Calculated properties

According to GGA-PBEsol, cubic ReO3 in Pm-3m has a lattice constant a of 3.747 Å, a density of 7.394 g/cm³, a mean distance to the nearest neighbour of 1.873 Å, a shortest distance from Re to its first shell of neighbours of 1.873 Å and a longest distance from Re to its first shell of neighbours of 1.873 Å. Experimentally, it has a = 3.75 Å (cubic ReO3 type, approximate value) and a density of 7.43 g/cm³.
At the GGA-PBEsol level, wurtzite AlN in P6₃mc, No. 186 (+2% equibiaxial strain in (0001)) shows a lattice constant a of 3.175 Å, a lattice constant c of 4.920 Å, a density of 3.170 g/cm³, a mean distance to the nearest neighbour of 1.909 Å, a shortest distance from Al to its first shell of neighbours of 1.909 Å and a longest distance from Al to its first shell of neighbours of 1.914 Å. As measured, unstrained AlN (P63mc) has a density of 3.24 g/cm³. As measured, unstrained AlN (hP4, P63mc) has a = 3.11 Å.
According to GGA-PBEsol, CsCl-type MgPd in Pm-3m has a lattice constant a of 3.145 Å, a density of 6.979 g/cm³ and a mean distance to the nearest neighbour of 2.724 Å. Experimentally, MgPd (Pm-3m) has a = 3.17 Å (B2).
At the GGA-PBEsol level, rutile SnO2 in P42/mnm (+1.5% biaxial strain in the (001) plane) shows a lattice constant a of 4.847 Å, a lattice constant c of 3.189 Å, a density of 6.681 g/cm³, a mean distance to the nearest neighbour of 2.074 Å, a shortest distance from Sn to its first shell of neighbours of 2.074 Å and a longest distance from Sn to its first shell of neighbours of 2.101 Å. When unstrained SnO2 (cassiterite, P42/mnm) is measured, the density is 6.95 g/cm³ (single crystal). When unstrained SnO2 (rutile, P42/mnm) is measured, a = 4.738, c = 3.188 Å (299 K, X-ray diffraction).
At the GGA-PBEsol level, antiperovskite Sr₃NSb in Pm3̄m, No. 221 (+1.6% equibiaxial strain in (111)) shows a lattice constant a of 5.173 Å, a density of 4.785 g/cm³, a mean distance to the nearest neighbour of 2.795 Å, a shortest distance from N to its first shell of neighbours of 2.586 Å, a longest distance from N to its first shell of neighbours of 2.586 Å and a strain normal to the (111) plane of -0.736 %. Experimentally, unstrained Sr3NSb (cubic antiperovskite, Pm-3m) has a = 5.173 Å.
At the GGA-PBEsol level, AlB2-type TiB₂ in P6/mmm, No. 191 shows a lattice constant a of 3.017 Å, a lattice constant c of 3.185 Å, a density of 4.595 g/cm³, a mean distance to the nearest neighbour of 1.948 Å, a shortest distance from B to its first shell of neighbours of 1.742 Å and a longest distance from B to its first shell of neighbours of 1.742 Å. In experiments on it, a = 3.03, c = 3.229 Å (hexagonal) and the density is 4.5 g/cm³ (whisker).
At the GGA-PBEsol level, hcp Cd (pressure: 1 GPa) shows a lattice constant a of 2.998 Å, a lattice constant c of 5.255 Å, a density of 9.126 g/cm³, a mean distance to the nearest neighbour of 2.998 Å, a shortest distance from Cd to its first shell of neighbours of 2.998 Å and a longest distance from Cd to its first shell of neighbours of 3.146 Å. When Cd (distorted hcp, P63/mmc) at ambient pressure is measured, the density is 8.64 g/cm³. When Cd (hexagonal, P63/mmc) at ambient pressure is measured, a = 2.979, c = 5.619 Å.
According to GGA-PBEsol, Be in P6₃/mmc, No. 194 (pressure: 1.5 GPa) has a lattice constant a of 2.246 Å, a lattice constant c of 3.555 Å, a density of 1.928 g/cm³, a mean distance to the nearest neighbour of 2.200 Å, a shortest distance from Be to its first shell of neighbours of 2.200 Å and a longest distance from Be to its first shell of neighbours of 2.246 Å. In the lab, Be (hcp, P63/mmc) at ambient pressure shows a density of 1.8 g/cm³. In the lab, Be (hex, P63/mmc) at ambient pressure shows a = 2.286, c = 3.584 Å.